N(CH3)2 transfer from adsorbed CpAl(N(CH3)2)2 to the Al/Ir-terminated IrAl(110) surface to leave adsorbed CpAl(N(CH3)2)
functional: optB88-vdW//rev-vdW-DF2
remark: the same calculation in rev-vdW-DF2 missed its lab check; an adsorbate's ring lies on the surface, and has nearly left its metal
activation barrier from the adsorbed reactant: 1.13 eV

amorphous Ga-Zn oxide (Ga:Zn = 1:5), Zn atom (bonded to 4 O at 1.91 to 2.08 Å), defect-free, quenched sample 3
functional: r²SCAN with semicore states
remark: such values missed their lab check; a learned potential made the glass
quadrupole coupling C_Q of ⁶⁷Zn: -21.8 MHz

H3O⁺-assisted cleavage of the Si–N bond by HF in water for the SiF3-N(CH3)2 cluster model of SiCN, 3 extra explicit H2O, [preassociated etchant] = 1 M, associative mechanism
functional: LC-ωPBE-D3(BJ)/SMD//B3LYP-D4
remark: this method missed its lab check
Gibbs energy of the product complex relative to the separated reactants (25 °C): -118.6 kJ/mol

amorphous HfO2 on amorphous InGa3Zn2O8, In atom (bonded to 6 O at 2.01 to 2.42 Å; 2.7 Å from the defect's centre; 2.6 Å into the amorphous InGa3Zn2O8 from the interface) at an O vacancy with added N (charge +5; 0.3 Å into the amorphous InGa3Zn2O8 from the interface) in a stack
functional: r²SCAN ΔSCF on HSE06 geometries
remark: atoms' shifts narrowly missed their lab check; one small model of the interface; includes a wider rearrangement of the stack; atoms move off their sites
core-level In 3d binding-energy shift (relative to the mean line inside the amorphous InGa3Zn2O8 without the defect): 0.93 eV

a Ga vacancy near the interface of SiO2 on the polar faces of GaN, 6.0 Å into the GaN from interface 1, the Ga face, (0001), of GaN against SiO2, at a site bonded to 4 N
functional: HSE06
remark: one site in one model; shallow levels aren't counted; the defect moves or rebonds away from this site
stable charge with the Fermi level at the VBM of GaN: 4 e
stable charge with the Fermi level at the CBM of GaN: -3 e

first intermediate of Si-N bond cleavage by H3PO4 in the silicon nitride cluster model SiF3-NH2 in water, 3 further explicit waters, etchant at 1 mol/L, associative path; at this point: adduct
functional: B3LYP-D4/C-PCM
angle between the new bond and the bond to the leaving group: 89 degrees

ScAl [Pm-3m], free-standing 1 nm diameter [111] nanowire, 24 atoms per repeat, as Al12Sc12, 300 K, current along the wire
functional: r2SCAN
remark: not checked against measurements; partly reconstructed from the ideal cut; magnetic here, unlike the bulk, perhaps spuriously; gapped, so only thermal carriers conduct and the value is very unsure
ballistic conductance: 0.356 G₀
ballistic conductance per cross-sectional area: 0.0350 ×10¹⁵ S/m²
ratio to the bulk's ballistic conductance per area: 0.0919
ratio to the bulk's conductivity (at the same constant relaxation time): 0.0184
share of the ballistic conductance in the majority spin channel: 83 %

cubic BAs, lithium substituting for boron (Li_B)
functional: HSE06
remark: a further charge may be stable
highest stable charge: 1 e
lowest stable charge: -2 e